Relaxed structures from a DFT study of Cl substituting for Ir at the coincidence interface of IrAl(110) with O-terminated α-quartz SiO2(0001)

They can include metastable forms and reference structures, such as a clean host or a free molecule. Learned potentials proposed many of the starting structures, and made any amorphous part.

A slab (Al63Ir63O72Si30), relaxed in r2SCAN with the first 38 atoms held:
228
Lattice="0 8.4671 0 -14.9678 0 0 0 0 37.18" pbc="T T F"
Si -12.215 1.579 15.008
Si -9.733 5.807 15.061
Si -14.733 5.739 15.227
Si -7.29 1.727 15.259
Si -2.18 1.705 15.303
Si -4.706 5.992 15.285
O -13.592 0.952 15.493
O -0.994 4.904 15.822
O -10.976 5.304 15.922
O -5.91 1.82 16.134
O -8.476 5.984 16.102
O -3.346 6.146 16.165
O -8.473 1.477 16.342
O -11.264 1.665 16.34
O -3.3 1.253 16.43
O -0.937 1.65 16.403
O -5.817 5.534 16.43
O -13.713 5.913 16.502
Al -14.182 0.908 17.114
Al -2.096 5.154 17.146
Al -4.886 0.878 17.309
Al -7.585 5.045 17.321
Al -10.785 0.637 17.728
Al -10.874 5.057 17.655
Al -1.925 0.715 17.847
Al -7.863 0.76 17.882
Al -13.788 4.834 17.921
Ir -12.205 2.905 18.034
Al -4.857 4.988 17.969
Ir -9.213 7.127 18.039
Ir -6.293 2.949 18.109
Ir -0.476 2.998 18.096
Ir -9.199 3.079 18.081
Ir -3.297 3.081 18.127
Ir -3.395 7.19 18.108
Ir -12.468 7.272 18.088
Ir -6.241 7.305 18.103
Ir -0.278 7.27 18.103
O -8.787 2.974 6.513
O -11.356 7.25 6.541
O -6.071 7.259 6.507
O -13.943 2.92 6.644
O -3.567 3.077 6.628
O -1.346 7.325 6.621
O -7.076 6.509 7.526
O -4.607 2.254 7.55
O -2.263 6.455 7.625
O -9.663 2.241 7.655
O -12.177 6.412 7.651
O -14.813 2.136 7.754
Si -8.69 3.488 8.043
Si -11.268 7.685 8.096
Si -6.13 7.722 8.054
Si -13.864 3.384 8.192
Si -3.715 3.452 8.193
Si -1.35 7.673 8.2
O -6.769 0.641 8.504
O -9.307 4.874 8.515
O -11.975 0.531 8.651
O -14.523 4.743 8.698
O -4.417 4.794 8.688
O -2.053 0.511 8.784
O -7.417 3.155 8.979
O -9.957 7.383 8.992
O -12.588 3.055 9.12
O -4.964 7.352 9.105
O -0.113 7.291 9.161
O -2.583 3.055 9.273
Si -6.925 1.764 9.644
Si -9.431 6.003 9.656
Si -12.036 1.68 9.777
Si -14.528 5.914 9.805
Si -4.472 5.969 9.784
Si -2.076 1.656 9.913
O -10.57 1.953 10.397
O -5.521 2.032 10.409
O -13.045 6.187 10.374
O -3.018 6.213 10.448
O -8.001 6.262 10.373
O -0.614 1.888 10.553
O -8.018 1.253 10.714
O -10.505 5.493 10.751
O -13.059 1.201 10.942
O -0.553 5.468 11.015
O -5.514 5.555 10.952
O -3.11 1.206 11.083
Si -9.449 1.415 11.433
Si -11.941 5.698 11.454
Si -7.007 5.727 11.535
Si -4.594 1.52 11.635
Si -2.02 5.738 11.631
Si -14.48 1.465 11.662
O -9.863 8.439 12.018
O -12.397 4.291 12.09
O -7.501 4.295 12.091
O -5.237 0.203 12.306
O -2.589 4.4 12.338
O -14.951 0.126 12.431
O -9.315 2.476 12.641
O -11.837 6.82 12.609
O -14.356 2.668 12.731
O -4.51 2.659 12.781
O -6.987 6.779 12.769
O -1.961 6.897 12.752
Si -10.817 7.913 13.217
Si -8.436 3.672 13.255
Si -13.3 3.75 13.313
Si -6.141 7.97 13.447
Si -3.549 3.756 13.46
Si -0.989 7.94 13.509
O -11.607 0.704 13.805
O -9.402 4.804 13.839
O -14.098 4.98 13.963
O -7.146 0.54 14.161
O -1.944 0.603 14.171
O -4.5 4.858 14.163
O -12.37 3.077 14.431
O -9.95 7.267 14.401
O -7.51 3.116 14.464
O -2.625 3.065 14.601
O -5.146 7.372 14.59
O -0.2 7.2 14.694
Ir -9.325 0.695 20.05
Al -13.788 2.795 19.974
Al -10.786 2.822 20.023
Ir -12.31 4.933 20.048
Al -10.814 7.046 19.96
Al -1.822 7.048 20.031
Ir -12.289 0.703 20.074
Ir -6.333 0.718 20.113
Ir -3.338 0.709 20.083
Ir -0.35 0.744 20.089
Al -7.812 2.834 20.064
Al -4.823 2.81 20.083
Al -1.849 2.844 20.113
Ir -9.326 4.949 20.081
Ir -6.334 4.946 20.099
Ir -0.328 4.939 20.077
Ir -3.323 4.966 20.134
Al -7.812 7.04 20.059
Al -13.824 7.071 20.099
Al -4.83 7.072 20.114
Al -13.795 0.72 22.129
Al -10.83 0.71 22.129
Al -7.831 0.708 22.144
Al -1.835 0.715 22.134
Al -13.818 4.943 22.124
Al -10.805 4.946 22.125
Al -4.829 0.71 22.163
Ir -12.312 2.832 22.161
Ir -9.318 2.811 22.183
Ir -6.333 2.826 22.213
Ir -3.337 2.829 22.202
Ir -0.325 2.822 22.194
Al -7.837 4.949 22.157
Al -4.833 4.949 22.161
Al -1.819 4.951 22.166
Ir -12.304 7.046 22.167
Ir -9.331 7.066 22.184
Ir -6.335 7.052 22.212
Ir -3.323 7.055 22.213
Ir -0.343 7.07 22.186
Ir -12.314 4.94 24.244
Ir -12.31 0.706 24.263
Ir -9.331 0.709 24.284
Ir -6.341 0.694 24.284
Ir -3.324 0.693 24.255
Ir -0.323 0.7 24.268
Al -13.806 2.828 24.3
Al -10.831 2.824 24.267
Al -7.82 2.827 24.311
Al -4.822 2.822 24.297
Al -1.82 2.819 24.288
Ir -9.322 4.935 24.278
Ir -6.324 4.944 24.307
Ir -3.327 4.93 24.292
Ir -0.336 4.946 24.277
Al -4.813 7.049 24.308
Al -13.802 7.059 24.274
Al -10.832 7.062 24.291
Al -7.845 7.056 24.301
Al -1.823 7.056 24.325
Ir -3.311 2.745 26.35
Al -13.787 0.725 26.42
Al -10.844 0.708 26.433
Al -7.853 0.715 26.422
Al -4.833 0.695 26.352
Al -1.788 0.684 26.4
Ir -12.285 2.841 26.35
Ir -9.344 2.832 26.373
Ir -6.313 2.822 26.381
Ir -0.336 2.822 26.357
Al -13.803 4.929 26.405
Al -7.833 4.946 26.432
Al -1.868 4.934 26.441
Al -10.841 4.957 26.375
Ir -12.333 7.05 26.366
Ir -9.348 7.065 26.385
Ir -6.339 7.061 26.388
Ir -3.328 7.067 26.378
Ir -0.291 7.055 26.381
Al -4.771 4.92 26.452
Ir -3.368 0.615 28.422
Ir -12.301 0.812 28.438
Al -7.836 2.856 28.448
Ir -12.306 4.887 28.431
Ir -0.32 4.905 28.428
Ir -9.298 0.725 28.535
Ir -6.281 0.754 28.477
Ir -0.359 0.821 28.476
Ir -9.377 4.975 28.48
Ir -6.334 4.979 28.505
Al -7.857 7.091 28.497
Al -13.81 2.834 28.599
Ir -3.332 5.227 28.555
Al -4.924 7.098 28.629
Al -10.814 2.839 28.704
Ir -4.651 2.949 28.732
Al -10.976 7.094 28.681
Al -1.597 7.1 28.657
Ir -2 2.936 28.757
Ir -13.782 7.152 28.811
Al -1.921 1.175 30.424
Al -7.895 4.917 30.362
Al -13.776 5.37 30.363
Al -7.764 0.813 30.459
Al -4.822 1.29 30.513
Al -3.337 3.656 30.673

A slab (Al63ClIr62O72Si30), relaxed in r2SCAN with the first 38 atoms held:
228
Lattice="0 8.4671 0 -14.9678 0 0 0 0 37.18" pbc="T T F"
Si -12.215 1.579 15.008
Si -9.733 5.807 15.061
Si -14.733 5.739 15.227
Si -7.29 1.727 15.259
Si -2.18 1.705 15.303
Si -4.706 5.992 15.285
O -13.592 0.952 15.493
O -0.994 4.904 15.822
O -10.976 5.304 15.922
O -5.91 1.82 16.134
O -8.476 5.984 16.102
O -3.346 6.146 16.165
O -8.473 1.477 16.342
O -11.264 1.665 16.34
O -3.3 1.253 16.43
O -0.937 1.65 16.403
O -5.817 5.534 16.43
O -13.713 5.913 16.502
Al -14.182 0.908 17.114
Al -2.096 5.154 17.146
Al -4.886 0.878 17.309
Al -7.585 5.045 17.321
Al -10.785 0.637 17.728
Al -10.874 5.057 17.655
Al -1.925 0.715 17.847
Al -7.863 0.76 17.882
Al -13.788 4.834 17.921
Ir -12.205 2.905 18.034
Al -4.857 4.988 17.969
Ir -9.213 7.127 18.039
Ir -6.293 2.949 18.109
Ir -0.476 2.998 18.096
Ir -9.199 3.079 18.081
Ir -3.297 3.081 18.127
Ir -3.395 7.19 18.108
Ir -12.468 7.272 18.088
Ir -6.241 7.305 18.103
Ir -0.278 7.27 18.103
O -8.784 2.973 6.512
O -11.352 7.25 6.539
O -6.068 7.252 6.506
O -13.94 2.916 6.643
O -3.561 3.073 6.627
O -1.344 7.324 6.619
O -4.602 2.25 7.548
O -7.073 6.504 7.526
O -12.173 6.41 7.647
O -2.258 6.452 7.623
O -9.659 2.238 7.652
O -14.81 2.133 7.753
Si -8.688 3.485 8.042
Si -11.264 7.683 8.095
Si -6.127 7.718 8.052
Si -13.861 3.381 8.191
Si -3.711 3.448 8.192
Si -1.346 7.671 8.198
O -6.766 0.637 8.501
O -9.306 4.871 8.515
O -11.972 0.528 8.651
O -14.521 4.74 8.696
O -4.415 4.79 8.686
O -2.049 0.507 8.784
O -7.415 3.151 8.978
O -9.954 7.381 8.991
O -12.584 3.053 9.118
O -4.96 7.348 9.104
O -0.108 7.289 9.157
O -2.58 3.052 9.273
Si -6.921 1.76 9.641
Si -9.426 6.001 9.655
Si -12.031 1.679 9.776
Si -14.523 5.912 9.802
Si -4.468 5.965 9.783
Si -2.072 1.653 9.912
O -10.564 1.951 10.393
O -5.516 2.027 10.405
O -13.037 6.183 10.368
O -3.012 6.207 10.443
O -7.994 6.26 10.367
O -0.61 1.884 10.55
O -8.013 1.249 10.713
O -10.498 5.494 10.754
O -13.053 1.202 10.943
O -0.546 5.468 11.014
O -5.508 5.553 10.953
O -3.106 1.203 11.082
Si -9.444 1.413 11.431
Si -11.936 5.699 11.453
Si -7.003 5.727 11.533
Si -4.59 1.521 11.633
Si -2.014 5.74 11.629
Si -14.475 1.466 11.661
O -9.86 8.439 12.018
O -12.391 4.293 12.091
O -7.498 4.297 12.092
O -5.232 0.207 12.311
O -2.579 4.404 12.343
O -14.943 0.13 12.436
O -9.311 2.477 12.637
O -11.837 6.823 12.605
O -14.354 2.673 12.726
O -1.957 6.905 12.743
O -4.506 2.666 12.772
O -6.984 6.783 12.764
Si -10.816 7.914 13.216
Si -8.434 3.673 13.255
Si -13.298 3.753 13.312
Si -6.139 7.972 13.446
Si -3.546 3.759 13.459
Si -0.986 7.942 13.508
O -11.605 0.706 13.804
O -9.402 4.804 13.839
O -14.095 4.982 13.963
O -7.146 0.54 14.161
O -1.943 0.604 14.171
O -4.498 4.86 14.161
O -12.371 3.077 14.431
O -9.95 7.266 14.4
O -7.51 3.116 14.464
O -2.626 3.065 14.601
O -5.148 7.372 14.591
O -0.202 7.199 14.694
Ir -9.324 0.694 20.05
Al -13.788 2.794 19.977
Al -10.785 2.821 20.025
Ir -12.308 4.93 20.05
Al -10.814 7.043 19.96
Al -1.824 7.048 20.028
Ir -12.287 0.703 20.073
Ir -6.334 0.719 20.113
Ir -3.341 0.712 20.079
Ir -0.351 0.745 20.084
Al -7.811 2.832 20.068
Al -4.824 2.81 20.086
Al -1.852 2.844 20.114
Ir -9.326 4.946 20.083
Ir -6.335 4.945 20.099
Ir -0.327 4.937 20.073
Ir -3.325 4.966 20.134
Al -7.812 7.038 20.058
Al -13.821 7.069 20.096
Al -4.832 7.072 20.111
Al -13.793 0.719 22.123
Al -10.828 0.705 22.125
Al -7.827 0.707 22.148
Al -1.841 0.717 22.129
Al -13.815 4.936 22.121
Al -10.802 4.939 22.134
Al -4.828 0.713 22.163
Ir -12.308 2.829 22.167
Ir -9.317 2.804 22.189
Ir -6.33 2.825 22.22
Ir -3.338 2.829 22.211
Ir -0.33 2.82 22.193
Al -7.841 4.942 22.159
Al -4.834 4.946 22.16
Al -1.82 4.949 22.161
Ir -12.302 7.037 22.167
Ir -9.328 7.062 22.183
Ir -6.334 7.05 22.208
Ir -3.326 7.06 22.207
Ir -0.342 7.069 22.175
Ir -0.33 0.693 24.248
Ir -12.306 0.694 24.251
Ir -9.327 0.698 24.284
Ir -6.329 0.692 24.287
Ir -3.329 0.696 24.268
Al -13.814 2.82 24.288
Al -10.824 2.816 24.286
Al -7.812 2.82 24.321
Al -4.813 2.821 24.327
Al -1.838 2.82 24.307
Ir -12.313 4.931 24.269
Ir -9.323 4.925 24.29
Ir -6.328 4.938 24.302
Ir -3.325 4.94 24.287
Ir -0.332 4.945 24.268
Al -10.818 7.049 24.285
Al -7.836 7.048 24.296
Al -13.801 7.052 24.266
Al -4.822 7.051 24.306
Al -1.829 7.057 24.302
Al -13.809 0.702 26.379
Al -10.825 0.698 26.44
Al -7.831 0.702 26.393
Al -4.83 0.701 26.396
Al -1.804 0.698 26.381
Ir -12.316 2.784 26.358
Ir -9.329 2.814 26.389
Ir -6.314 2.813 26.402
Ir -3.321 2.772 26.407
Ir -0.332 2.79 26.352
Al -13.814 4.924 26.408
Al -10.859 4.93 26.413
Al -7.822 4.926 26.448
Al -4.805 4.918 26.402
Al -1.816 4.922 26.403
Ir -9.331 7.045 26.381
Ir -6.343 7.043 26.388
Ir -12.313 7.076 26.354
Ir -3.325 7.074 26.368
Ir -0.303 7.06 26.351
Ir -3.298 0.622 28.45
Ir -6.299 0.698 28.445
Ir -0.343 0.68 28.437
Ir -12.367 4.932 28.418
Ir -0.339 4.956 28.401
Ir -3.322 5.098 28.418
Ir -12.344 0.709 28.498
Ir -9.328 0.704 28.497
Ir -9.328 4.933 28.493
Ir -6.303 4.959 28.495
Al -7.782 2.767 28.558
Al -10.862 2.891 28.557
Al -10.865 6.976 28.556
Al -1.753 7.046 28.582
Al -7.828 7.117 28.56
Al -4.851 7.061 28.592
Al -13.9 2.822 28.656
Al -13.829 7.047 28.679
Ir -4.661 2.882 28.938
Ir -1.915 2.887 28.93
Al -10.837 0.685 30.351
Al -4.861 0.975 30.38
Al -1.668 1.012 30.447
Al -7.831 4.954 30.367
Al -3.231 3.956 30.617
Cl -1.797 0.608 32.525

A slab (Al63Ir63O72Si30), relaxed in r2SCAN with the first 38 atoms held:
228
Lattice="0 8.4671 0 -14.9678 0 0 0 0 37.18" pbc="T T F"
Si -12.215 1.579 15.008
Si -9.733 5.807 15.061
Si -14.733 5.739 15.227
Si -7.29 1.727 15.259
Si -2.18 1.705 15.303
Si -4.706 5.992 15.285
O -13.592 0.952 15.493
O -0.994 4.904 15.822
O -10.976 5.304 15.922
O -5.91 1.82 16.134
O -8.476 5.984 16.102
O -3.346 6.146 16.165
O -8.473 1.477 16.342
O -11.264 1.665 16.34
O -3.3 1.253 16.43
O -0.937 1.65 16.403
O -5.817 5.534 16.43
O -13.713 5.913 16.502
Al -14.182 0.908 17.114
Al -2.096 5.154 17.146
Al -4.886 0.878 17.309
Al -7.585 5.045 17.321
Al -10.785 0.637 17.728
Al -10.874 5.057 17.655
Al -1.925 0.715 17.847
Al -7.863 0.76 17.882
Al -13.788 4.834 17.921
Ir -12.205 2.905 18.034
Al -4.857 4.988 17.969
Ir -9.213 7.127 18.039
Ir -6.293 2.949 18.109
Ir -0.476 2.998 18.096
Ir -9.199 3.079 18.081
Ir -3.297 3.081 18.127
Ir -3.395 7.19 18.108
Ir -12.468 7.272 18.088
Ir -6.241 7.305 18.103
Ir -0.278 7.27 18.103
O -8.783 2.973 6.512
O -11.352 7.25 6.539
O -6.068 7.252 6.506
O -13.94 2.916 6.643
O -3.561 3.073 6.627
O -1.344 7.324 6.619
O -4.602 2.25 7.548
O -7.073 6.504 7.526
O -12.174 6.41 7.647
O -2.258 6.453 7.623
O -9.659 2.238 7.652
O -14.81 2.133 7.753
Si -8.688 3.485 8.042
Si -11.265 7.683 8.095
Si -6.127 7.718 8.053
Si -13.861 3.382 8.191
Si -3.712 3.448 8.192
Si -1.346 7.671 8.198
O -6.766 0.637 8.502
O -9.306 4.87 8.516
O -11.973 0.528 8.651
O -14.52 4.74 8.697
O -4.416 4.79 8.686
O -2.05 0.507 8.784
O -7.415 3.151 8.979
O -9.954 7.38 8.991
O -12.584 3.053 9.118
O -4.961 7.347 9.105
O -0.108 7.289 9.157
O -2.58 3.051 9.273
Si -6.921 1.76 9.642
Si -9.426 6.001 9.656
Si -12.031 1.679 9.777
Si -14.523 5.913 9.802
Si -4.468 5.965 9.783
Si -2.072 1.653 9.912
O -10.564 1.951 10.393
O -5.516 2.027 10.405
O -13.037 6.184 10.368
O -3.012 6.207 10.443
O -7.994 6.26 10.367
O -0.61 1.883 10.55
O -8.013 1.249 10.713
O -10.498 5.494 10.755
O -13.053 1.203 10.943
O -0.546 5.468 11.014
O -5.508 5.553 10.953
O -3.106 1.203 11.083
Si -9.444 1.413 11.431
Si -11.936 5.699 11.454
Si -7.003 5.727 11.533
Si -4.59 1.521 11.633
Si -2.014 5.74 11.629
Si -14.475 1.466 11.661
O -9.861 8.439 12.018
O -12.392 4.293 12.091
O -7.498 4.297 12.092
O -5.232 0.207 12.311
O -2.579 4.404 12.343
O -14.943 0.129 12.436
O -9.311 2.477 12.638
O -11.837 6.823 12.606
O -14.355 2.673 12.727
O -1.957 6.905 12.743
O -4.506 2.666 12.772
O -6.984 6.783 12.764
Si -10.816 7.914 13.216
Si -8.434 3.673 13.255
Si -13.298 3.752 13.312
Si -6.14 7.972 13.447
Si -3.546 3.759 13.459
Si -0.986 7.942 13.508
O -11.605 0.706 13.804
O -9.402 4.803 13.839
O -14.095 4.982 13.963
O -7.146 0.54 14.161
O -1.943 0.604 14.17
O -4.498 4.86 14.161
O -12.371 3.077 14.431
O -9.95 7.266 14.4
O -7.51 3.116 14.464
O -2.626 3.065 14.601
O -5.148 7.372 14.591
O -0.203 7.199 14.694
Al -13.785 2.795 19.976
Al -10.786 2.822 20.026
Al -10.814 7.044 19.962
Al -1.822 7.047 20.029
Ir -12.286 0.703 20.076
Ir -9.325 0.695 20.051
Ir -6.335 0.718 20.11
Ir -3.339 0.71 20.077
Ir -0.348 0.744 20.084
Al -7.814 2.834 20.066
Al -4.824 2.81 20.082
Al -1.85 2.844 20.111
Ir -12.308 4.931 20.052
Ir -9.327 4.947 20.086
Ir -6.336 4.946 20.097
Ir -0.325 4.938 20.075
Ir -3.324 4.966 20.13
Al -7.814 7.039 20.059
Al -13.82 7.07 20.099
Al -4.832 7.071 20.111
Al -13.79 0.719 22.127
Al -10.827 0.707 22.135
Al -7.831 0.707 22.148
Al -1.839 0.714 22.126
Al -13.814 4.94 22.127
Al -10.803 4.943 22.139
Al -4.83 0.711 22.158
Ir -12.307 2.832 22.172
Ir -9.319 2.808 22.191
Ir -6.333 2.826 22.21
Ir -3.338 2.829 22.198
Ir -0.325 2.822 22.188
Al -7.84 4.947 22.163
Al -4.834 4.949 22.158
Al -1.819 4.951 22.161
Ir -12.301 7.04 22.174
Ir -9.329 7.064 22.187
Ir -6.335 7.053 22.206
Ir -3.326 7.056 22.201
Ir -0.34 7.069 22.178
Ir -3.329 0.689 24.249
Ir -0.327 0.695 24.247
Ir -12.307 0.699 24.263
Ir -9.324 0.703 24.295
Ir -6.334 0.693 24.277
Al -13.809 2.825 24.287
Al -10.823 2.82 24.293
Al -7.818 2.826 24.315
Al -4.822 2.823 24.297
Al -1.828 2.82 24.281
Ir -12.312 4.937 24.277
Ir -9.324 4.932 24.295
Ir -6.326 4.945 24.299
Ir -3.324 4.936 24.278
Ir -0.333 4.949 24.274
Al -4.819 7.048 24.307
Al -13.804 7.056 24.275
Al -10.816 7.057 24.295
Al -7.832 7.052 24.302
Al -1.834 7.055 24.306
Ir -3.315 2.764 26.33
Ir -0.335 2.801 26.338
Al -13.826 0.71 26.403
Al -10.824 0.708 26.45
Al -7.808 0.712 26.421
Al -4.844 0.697 26.377
Al -1.796 0.692 26.373
Ir -12.317 2.793 26.366
Ir -9.327 2.823 26.394
Ir -6.314 2.826 26.368
Al -13.819 4.932 26.415
Al -10.856 4.94 26.422
Al -4.773 4.921 26.438
Al -1.851 4.928 26.436
Ir -6.338 7.046 26.39
Ir -12.316 7.087 26.363
Ir -9.326 7.058 26.39
Ir -3.327 7.064 26.365
Ir -0.309 7.066 26.361
Al -7.817 4.934 26.452
Ir -3.314 0.635 28.378
Ir -12.37 4.948 28.424
Ir -0.346 4.984 28.41
Ir -12.351 0.723 28.509
Ir -9.327 0.724 28.505
Ir -6.244 0.719 28.472
Ir -0.374 0.712 28.469
Ir -9.321 4.95 28.497
Ir -6.305 4.977 28.503
Ir -3.324 5.157 28.518
Al -13.913 2.841 28.646
Al -7.746 2.771 28.554
Al -10.858 2.909 28.56
Al -10.858 6.991 28.558
Al -1.746 7.083 28.639
Al -7.8 7.153 28.576
Al -13.839 7.074 28.683
Al -4.874 7.092 28.658
Ir -4.663 2.916 28.777
Ir -1.933 2.928 28.767
Al -10.835 0.702 30.356
Al -7.83 4.969 30.375
Al -4.744 1.169 30.48
Al -1.863 1.169 30.47
Al -3.292 3.576 30.697
Ir -3.298 1.785 32.23

A slab (Al63ClIr62O72Si30), relaxed in r2SCAN with the first 38 atoms held:
228
Lattice="0 8.4671 0 -14.9678 0 0 0 0 37.18" pbc="T T F"
Si -12.215 1.579 15.008
Si -9.733 5.807 15.061
Si -14.733 5.739 15.227
Si -7.29 1.727 15.259
Si -2.18 1.705 15.303
Si -4.706 5.992 15.285
O -13.592 0.952 15.493
O -0.994 4.904 15.822
O -10.976 5.304 15.922
O -5.91 1.82 16.134
O -8.476 5.984 16.102
O -3.346 6.146 16.165
O -8.473 1.477 16.342
O -11.264 1.665 16.34
O -3.3 1.253 16.43
O -0.937 1.65 16.403
O -5.817 5.534 16.43
O -13.713 5.913 16.502
Al -14.182 0.908 17.114
Al -2.096 5.154 17.146
Al -4.886 0.878 17.309
Al -7.585 5.045 17.321
Al -10.785 0.637 17.728
Al -10.874 5.057 17.655
Al -1.925 0.715 17.847
Al -7.863 0.76 17.882
Al -13.788 4.834 17.921
Ir -12.205 2.905 18.034
Al -4.857 4.988 17.969
Ir -9.213 7.127 18.039
Ir -6.293 2.949 18.109
Ir -0.476 2.998 18.096
Ir -9.199 3.079 18.081
Ir -3.297 3.081 18.127
Ir -3.395 7.19 18.108
Ir -12.468 7.272 18.088
Ir -6.241 7.305 18.103
Ir -0.278 7.27 18.103
O -8.785 2.971 6.513
O -11.353 7.25 6.54
O -6.068 7.252 6.508
O -13.941 2.915 6.644
O -3.561 3.073 6.628
O -1.344 7.324 6.619
O -4.602 2.25 7.548
O -7.073 6.503 7.527
O -12.173 6.409 7.649
O -2.258 6.452 7.623
O -9.66 2.237 7.654
O -14.81 2.132 7.755
Si -8.688 3.484 8.043
Si -11.265 7.683 8.096
Si -6.127 7.717 8.054
Si -13.86 3.381 8.191
Si -3.712 3.448 8.193
Si -1.346 7.671 8.199
O -6.767 0.636 8.503
O -9.306 4.87 8.516
O -11.973 0.527 8.653
O -14.52 4.74 8.697
O -4.415 4.79 8.687
O -2.05 0.507 8.784
O -7.416 3.151 8.979
O -9.953 7.38 8.991
O -12.584 3.052 9.118
O -4.961 7.347 9.106
O -0.108 7.288 9.158
O -2.58 3.051 9.274
Si -6.921 1.76 9.643
Si -9.426 6.001 9.656
Si -12.031 1.679 9.777
Si -14.523 5.912 9.803
Si -4.468 5.965 9.784
Si -2.072 1.652 9.913
O -10.564 1.951 10.393
O -5.516 2.028 10.405
O -13.038 6.184 10.369
O -3.012 6.207 10.444
O -7.994 6.26 10.368
O -0.61 1.883 10.551
O -8.013 1.249 10.715
O -10.498 5.494 10.755
O -13.053 1.203 10.944
O -0.546 5.468 11.015
O -5.508 5.553 10.954
O -3.106 1.203 11.083
Si -9.444 1.413 11.432
Si -11.936 5.698 11.454
Si -7.003 5.727 11.534
Si -4.59 1.52 11.633
Si -2.014 5.739 11.629
Si -14.475 1.466 11.662
O -9.861 8.438 12.018
O -12.391 4.292 12.091
O -7.499 4.296 12.092
O -5.233 0.206 12.31
O -2.58 4.404 12.343
O -14.943 0.129 12.436
O -9.312 2.476 12.639
O -11.837 6.823 12.607
O -14.355 2.673 12.727
O -1.957 6.904 12.744
O -4.506 2.665 12.773
O -6.984 6.782 12.765
Si -10.816 7.914 13.217
Si -8.434 3.673 13.255
Si -13.298 3.753 13.312
Si -6.14 7.971 13.447
Si -3.546 3.759 13.459
Si -0.986 7.942 13.508
O -11.605 0.706 13.804
O -9.402 4.804 13.839
O -14.095 4.983 13.962
O -7.147 0.54 14.161
O -1.944 0.604 14.171
O -4.498 4.86 14.161
O -12.371 3.078 14.432
O -9.95 7.266 14.4
O -7.51 3.117 14.465
O -2.626 3.065 14.601
O -5.148 7.372 14.591
O -0.202 7.2 14.695
Ir -9.328 0.694 20.049
Al -13.788 2.796 19.979
Al -10.789 2.821 20.027
Al -10.815 7.043 19.96
Al -1.822 7.047 20.028
Ir -12.288 0.701 20.075
Ir -6.335 0.718 20.109
Ir -3.339 0.71 20.078
Ir -0.349 0.744 20.083
Al -7.815 2.833 20.067
Al -4.822 2.811 20.085
Al -1.847 2.845 20.114
Ir -12.312 4.93 20.057
Ir -9.333 4.946 20.085
Ir -6.334 4.944 20.097
Ir -0.327 4.939 20.075
Ir -3.32 4.966 20.135
Al -7.815 7.037 20.058
Al -13.822 7.068 20.098
Al -4.831 7.069 20.108
Al -13.792 0.722 22.121
Al -10.83 0.707 22.132
Al -7.834 0.706 22.142
Al -1.839 0.719 22.122
Al -13.822 4.936 22.143
Al -10.816 4.939 22.149
Al -4.83 0.714 22.156
Ir -12.312 2.83 22.175
Ir -9.323 2.806 22.187
Ir -6.332 2.826 22.209
Ir -3.333 2.83 22.204
Ir -0.323 2.825 22.189
Al -7.843 4.944 22.151
Al -4.824 4.945 22.164
Al -1.808 4.945 22.179
Ir -12.306 7.038 22.173
Ir -9.336 7.061 22.181
Ir -6.331 7.051 22.199
Ir -3.326 7.056 22.204
Ir -0.343 7.063 22.174
Ir -0.329 0.708 24.222
Ir -12.313 0.708 24.259
Ir -9.332 0.695 24.281
Ir -6.336 0.695 24.27
Ir -3.328 0.704 24.255
Al -13.819 2.836 24.321
Al -10.835 2.819 24.298
Al -7.827 2.819 24.305
Al -4.815 2.824 24.303
Al -1.81 2.832 24.309
Ir -12.326 4.923 24.295
Ir -9.322 4.928 24.281
Ir -6.325 4.94 24.286
Ir -3.315 4.925 24.3
Ir -0.332 4.935 24.296
Al -13.801 7.045 24.257
Al -10.837 7.05 24.295
Al -4.814 7.05 24.303
Al -1.851 7.048 24.284
Al -7.826 7.052 24.272
Al -1.776 0.701 26.341
Ir -9.305 7.048 26.348
Ir -0.344 7.048 26.269
Al -13.831 0.71 26.376
Al -7.831 0.711 26.408
Al -4.846 0.7 26.363
Ir -12.315 2.807 26.405
Ir -9.33 2.807 26.379
Ir -6.32 2.821 26.36
Ir -3.305 2.78 26.391
Ir -0.321 2.854 26.415
Al -10.832 4.932 26.396
Al -7.807 4.926 26.42
Al -4.789 4.934 26.393
Ir -12.34 7.077 26.35
Ir -6.342 7.053 26.372
Ir -3.33 7.069 26.369
Al -10.855 0.706 26.457
Al -1.791 4.925 26.6
Al -13.865 4.976 26.672
Ir -3.285 0.655 28.346
Ir -6.275 0.719 28.447
Ir -0.386 0.78 28.436
Al -10.721 6.98 28.429
Ir -12.424 0.622 28.509
Ir -9.363 0.701 28.503
Ir -12.141 4.934 28.481
Ir -9.234 4.888 28.47
Ir -6.294 4.974 28.47
Ir -3.432 5.189 28.504
Al -10.841 2.805 28.639
Al -7.771 2.754 28.551
Ir -14.077 6.933 28.635
Al -1.673 7.002 28.57
Al -7.811 7.138 28.558
Al -4.898 7.125 28.624
Al -13.801 2.86 28.656
Ir -4.698 2.915 28.768
Ir -1.992 2.992 28.803
Cl -0.099 3.92 30.246
Al -10.861 0.338 30.405
Al -4.749 1.107 30.395
Al -1.918 1.123 30.395
Al -7.779 4.964 30.365
Al -12.538 6.685 30.399
Al -3.445 3.661 30.682
